Simulation summary

Task: estimate the r2SCAN meta-GGA result for CrN2W in Amm2.
Answer: g(E_F) 0.020 per eV per atom

Task: estimate the r²SCAN+U+rVV10 result for Cl8Mn2PbTl in P-3.
Answer: E above hull 148 meV atom⁻¹, mass per unit volume 4.03 g/cm³ and energy of formation including the spin-orbit interaction -1.223 eV/atom

Q: What does r2SCAN meta-GGA give for In4LaY in F-43m?
A: The absorption cross section per unit volume of a small sphere in water from 400 to 700 nm is 12 μm²/μm³ and the absorption cross section per unit volume of a small sphere in water from 700 to 1350 nm is 3.6 μm²/μm³.

Task: estimate the r2SCAN meta-GGA result for NiScZn in Pnma.
Answer: 450 nm reflectance 61 %, 550 nm reflectance 58 %, 633 nm reflectance 58 % and 650 nm reflectance 59 %

Q: What does r2SCAN meta-GGA give for cobalt mercury thiocyanate in I-4?
A: The B_0 is 9 GPa.

Task: estimate the r2SCAN meta-GGA result for HfNi2Pd in P4/mmm.
Answer: average interband dielectric loss factor ε″ over the 800–2500 nm band 13

Q: What does r²SCAN+U give for CdF6InV in C2?
A: The electron effective mass is 19.00 m_e.

Q: What does r2SCAN meta-GGA give for B4NbTaW2 in Pmm2?
A: The worst-axis resistivity scaling figure of merit ρ_0 × λ is 13.2 ×10⁻¹⁶ Ω m².

Task: estimate the r2SCAN meta-GGA result for Mg8In2Ga in C2/m.
Answer: unscreened Drude plasma energy 6.87 eV, lowest plasmon frequency 11.58 eV, plasmonic quality factor −ε_1/ε_2 at 633 nm 2.0, solar absorptance of an opaque sample 14 %, luminous transmittance T_lum for a 10 nm thin film 17 % and energy width ΔE of the hyperbolic window 0.00 eV

Q: What does r2SCAN meta-GGA give for G-type praseodymium disilicate?
A: The effective hole mass along a direction tilted 32° from the normal to the b–c plane is 6.4 m_e, the hole effective mass along the b axis is 7.2 m_e and the hole eff. mass (15° from [10−1]) is 22 m_e.

Q: What does r²SCAN+rVV10 give for La2NSnY in P4/mmm?
A: The absorption cross section per unit volume of a small sphere in water from 400 to 700 nm is 16 μm²/μm³ and the absorption cross section per unit volume of a small sphere in water from 700 to 1350 nm is 9.7 μm²/μm³.

Task: estimate the r²SCAN+U result for Ba2Fe2O13Ti4 in C2/m.
Answer: occupation n_5p per Ba atom 5.9, occupied Ba 5p band center relative to the valence band maximum -10.55 eV, occupation n_3d per Fe atom 5.7, occupied Fe 3d band center relative to the valence band maximum -5.36 eV, occupation n_3d per Ti atom 1.9 and occupied Ti 3d band center relative to the valence band maximum -3.06 eV